Simulation summary

We ran MACE-MPA-0 (machine-learned potential) on KScPBr (space group R3m) and found that its bulk modulus is 37 GPa.